Task: estimate the DFT (PBEsol) result for CrMoC (I-4m2).
Answer: volume 11 Å³ per atom

Task: estimate the DFT (PBEsol) result for NaAgH<sub>2</sub>O<sub>2</sub> (Pma2).
Answer: lattice constant a 6.239 Å, lattice constant b 6.666 Å, lattice constant c 2.936 Å, density 4.485 g/cm³ and mean distance to the nearest neighbour 1.404 Å